| formula | space group | system | theory | remark | result |
|---|---|---|---|---|---|
| Rh$_2$CuAl$_2$ | No. 156 | - | DFT (r2SCAN) | - | near-Fermi-level density of states (DOS, window half-width ≈ 0.2 eV) 0.350 states/eV per atom; direction-averaged Drude plasma frequency 4.372 eV; bare in-plane plasma frequency ω$_p$,ab 4.780 eV; bare c-axis plasma frequency ω$_p$,c 3.410 eV; direction-averaged ρλ 15.16 10⁻¹⁶ Ω m²; ρ$_{0λ}$ within the basal plane 13.24 10⁻¹⁶ Ω m² |
| ZrPd$_2$Au | No. 139 | at a pressure of 10 GPa | DFT (r2SCAN) | - | lattice parameter a 3.996 Å; c-axis length 7.970 Å; mass density 13.08 g/cm3; ⟨d$_{NN}$⟩ 2.821 Å; smallest first-neighbour distance of palladium 2.821 Å; longest Pd–X distance (X = first-shell neighbor) 2.825 Å |
| CuGe$_2$Sb$_2$As | No. 8 | - | DFT (PBEsol) | - | near-Fermi-level density of states (DOS, window half-width ≈ 0.4 eV) 0.151 states/eV per atom; highest zone-center phonon frequency of the computed cell 263.4 cm^-1; ΔE$_{mix}$ vs. Imm2 CuGe$_2$As$_3$ and Imm2 CuGe$_2$Sb$_3$ -5.790 meV/atom |
| Ti$_2$Sn | No. 194 | biaxially strained by +3% in the (0001) plane, cell otherwise fixed | DFT (PBEsol) | - | near-Fermi-level density of states (DOS, window half-width ≈ 0.2 eV) 0.694 states/eV per atom; total energy per atom referenced to zero strain 30.66 meV/atom; direction-averaged in-plane stress σ$_{ip}$ (positive for tension) 8.478 GPa |
| InGa$_2$BAs$_4$ | No. 160 | -2.4% (0001) biaxial strain | HISS | doubtful | calculated min. direct gap 0.527 eV |
| YAgS$_2$ | No. 156 | - | hybrid DFT (HSE06) | - | calculated energy band gap 3.15 eV |
| MgZnTe$_2$ | No. 122 | - | DFT (r2SCAN) | - | wavenumber of the lowest-lying optical phonon at the Brillouin zone centre (negative if imaginary) 57.36 cm^-1 |
| Sc$_4$As$_3$S | No. 65 | - | MS-B86bl | - | calculated energy band gap 0.00 eV |
| SnZrF$_6$ | No. 148 | - | DFT (PBEsol) | - | wavenumber of the lowest-lying optical phonon at the Brillouin zone centre (negative if imaginary) 16.70 cm^-1; direction-averaged optical dielectric constant 2.419; isotropically averaged refractive index n(λ → ∞) 1.555; birefringence (n$_e$ − n$_o$) 0.000 |
| KGaSe$_2$ | No. 122 | - | DFT (PBEsol) | - | wavenumber of the lowest-lying optical phonon at the Brillouin zone centre (negative if imaginary) 44.90 cm^-1; direction-averaged optical dielectric constant 5.561; isotropically averaged refractive index n(λ → ∞) 2.358 |
| AgGeNS | No. 15 | - | HLE17 | - | conduction-band effective mass 0.31 m_0 |
| LaNiGa | No. 12 | - | DFT (r2SCAN) | - | formation enthalpy -0.54 eV/atom |